First-principles data

crystal  case  functional  calculated band gap [eV]
NbSTe  sheet  r2SCAN  0.00